| crystal | symmetry | method | calculated band gap [eV] |
|---|---|---|---|
| SrCaIr4Ge4 | Cmmm | HISS | 0.00 |